Simulation summary

ωB97X-D3(BJ) gives the transition state of the gas-phase ligand exchange Ir(acac)(cod) + Al(CH3)3 → Ir(CH3)(cod) + Al(acac)(CH3)2 (singlet path, step 2 of 2; acac: acetylacetonate, cod: 1,5-cyclooctadiene) a magnitude of ν<sub>imag</sub> of 78 cm^-1, a d(Ir–Al) of the additional bond between the reactants of 2.60 angstrom, a bond order (Mayer) of the additional Ir···Al bonding interaction between the reactants of 0.38 and a Hirshfeld charge of the first reactant fragment of 0.18 e.
ωB97X-D3(BJ) gives the transition state of the gas-phase protolysis Rh(CH2CHCH2)3 + CH3C(O)OH → Rh(CH2CHCH2)2(CH3C(O)O) + CH3CHCH2 (singlet path) a magnitude of ν<sub>imag</sub> of 1363 cm^-1 and a Hirshfeld charge of the first reactant fragment of 0.12 e.
ωB97X-D3(BJ) gives the transition state of the gas-phase protolysis W(NH2)2Br3 + NH3 → W(NH2)3Br2 + HBr (doublet path) a magnitude of ν<sub>imag</sub> of 519 cm^-1, a Hirshfeld charge of the first reactant fragment of -0.08 e and a summed atomic spin populations Σρ_spin of the reactant 1 fragment of 0.97.
ωB97X-D3(BJ) predicts that the SiCl(CH<sub>3</sub>)(OH)<sub>2</sub> + H<sub>2</sub>O → SiCl(OH)<sub>3</sub> + CH<sub>4</sub> TS (protolysis, gas phase) (reaction path with 2S+1 = 1) has a magnitude of ν<sub>imag</sub> of 1171 cm^-1, a d(Si–H) of the additional bond between the reactants of 1.78 angstrom, a bond order (Mayer) of the additional Si···H bonding interaction between the reactants of 0.16 and a Hirshfeld charge of the first reactant fragment of -0.04 e.
ωB97X-D3(BJ) predicts that the TS for the homogeneous vapor-phase exchange of ligands that converts IrCl₃ and SiH₂Cl₂ into IrHCl₂ and SiHCl₃ (triplet path, step 2 of 2) has a magnitude of ν<sub>imag</sub> of 105 cm^-1, a d(Ir–Si) of the additional bond between the reactants of 2.41 angstrom, a bond order (Mayer) of the additional Ir···Si bonding interaction between the reactants of 0.73, a Hirshfeld charge of the first reactant fragment of -0.04 e and a summed atomic spin populations Σρ_spin of the reactant 1 fragment of 2.02.
ωB97X-D3(BJ) predicts that the transition state for gas-phase ligand exchange between AlH(CH<sub>3</sub>)<sub>2</sub> and BBr<sub>3</sub> to give AlH(CH<sub>3</sub>)Br and BBr<sub>2</sub>CH<sub>3</sub> (reaction path with 2S+1 = 1) has a magnitude of ν<sub>imag</sub> of 292 cm^-1 and a Hirshfeld charge of the first reactant fragment of -0.13 e.
ωB97X-D3(BJ) gives the transition state for gas-phase ligand exchange between SnCl<sub>2</sub> and BBr<sub>3</sub> to give SnBrCl and BBr<sub>2</sub>Cl (reaction step 1 of 2 on the singlet potential energy surface) a magnitude of ν<sub>imag</sub> of 144 cm^-1 and a Hirshfeld charge of the first reactant fragment of -0.09 e.
ωB97X-D3(BJ) predicts that the Ta(CH<sub>3</sub>O)Br<sub>4</sub> + CH<sub>3</sub>OH → Ta(CH<sub>3</sub>O)<sub>2</sub>Br<sub>3</sub> + HBr TS (protolysis, gas phase) (reaction path with 2S+1 = 1) has a magnitude of ν<sub>imag</sub> of 424 cm^-1 and a Hirshfeld charge of the first reactant fragment of 0.00 e.
ωB97X-D3(BJ) predicts that the SiClF(CH<sub>3</sub>)<sub>2</sub> + HF → SiClF<sub>2</sub>CH<sub>3</sub> + CH<sub>4</sub> TS (protolysis, gas phase) (reaction path with 2S+1 = 1) has a magnitude of ν<sub>imag</sub> of 935 cm^-1, a d(Si–H) of the additional bond between the reactants of 1.80 angstrom, a bond order (Mayer) of the additional Si···H bonding interaction between the reactants of 0.15 and a Hirshfeld charge of the first reactant fragment of 0.08 e.
ωB97X-D3(BJ) gives the transition state of the gas-phase protolysis MnCp2 + HBr → MnCpBr + CpH (sextet path) a magnitude of ν<sub>imag</sub> of 49 cm^-1, a Hirshfeld charge of the first reactant fragment of -0.07 e and a summed atomic spin populations Σρ_spin of the reactant 1 fragment of 4.94.
ωB97X-D3(BJ) predicts that the MoCl<sub>3</sub>I<sub>2</sub> + HI → MoCl<sub>2</sub>I<sub>3</sub> + HCl TS (protolysis, gas phase) (on the doublet surface) has a magnitude of ν<sub>imag</sub> of 559 cm^-1, a Hirshfeld charge of the first reactant fragment of -0.04 e and a summed atomic spin populations Σρ_spin of the reactant 1 fragment of 0.99.
ωB97X-D3(BJ) gives the transition state of the gas-phase protolysis SiH3N(CH3)2 + HN(CH3)2 → SiH2(N(CH3)2)2 + H2 (reaction path with 2S+1 = 1) a magnitude of ν<sub>imag</sub> of 1413 cm^-1, a d(Si–H) of the additional bond between the reactants of 1.95 angstrom, a bond order (Mayer) of the additional Si···H bonding interaction between the reactants of 0.16 and a Hirshfeld charge of the first reactant fragment of -0.15 e.
ωB97X-D3(BJ) predicts that the transition state for gas-phase ligand exchange between SiH<sub>2</sub>I<sub>2</sub> and TiCl<sub>4</sub> to give SiHClI<sub>2</sub> and TiHCl<sub>3</sub> (reaction path with 2S+1 = 1) has a magnitude of ν<sub>imag</sub> of 60 cm^-1, a d(Si–Ti) of the additional bond between the reactants of 3.05 angstrom, a bond order (Mayer) of the additional Si···Ti bonding interaction between the reactants of 0.21 and a Hirshfeld charge of the first reactant fragment of -0.05 e.
B3LYP-D4/C-PCM gives the fourth transition state in the aqueous cleavage of the Si-N bond of Si(NH2)2F-NHSiH3 (a cluster model of silicon nitride) by HF2⁻ with NH4⁺ (3 further explicit waters, etchant at 1 mol/L, its parts already together, associative path; at this point: H transfer) a magnitude of the imaginary frequency ν‡ of 540 cm^-1.
ωB97X-D3(BJ) gives the transition state for gas-phase ligand exchange between Rh(CH<sub>2</sub>CHCH<sub>2</sub>)<sub>3</sub> and Zn(C<sub>2</sub>H<sub>5</sub>)<sub>2</sub> to give Rh(CH<sub>2</sub>CHCH<sub>2</sub>)<sub>2</sub>(C<sub>2</sub>H<sub>5</sub>) and Zn(CH<sub>2</sub>CHCH<sub>2</sub>)(C<sub>2</sub>H<sub>5</sub>) (reaction path with 2S+1 = 1) a magnitude of ν<sub>imag</sub> of 56 cm^-1, a d(Rh–Zn) of the additional bond between the reactants of 2.40 angstrom, a bond order (Mayer) of the additional Rh···Zn bonding interaction between the reactants of 0.28, a d(C–Zn) of the additional bond between the reactants of 2.61 angstrom, a bond order (Mayer) of the additional C···Zn bonding interaction between the reactants of 0.19 and a Hirshfeld charge of the first reactant fragment of 0.04 e.
ωB97X-D3(BJ) predicts that the transition state of the gas-phase insertion NbH3Cp2 + SiCl2 → NbH2(SiHCl2)Cp2 (singlet path) has a magnitude of ν<sub>imag</sub> of 157 cm^-1 and a Hirshfeld charge of the first reactant fragment of 0.39 e.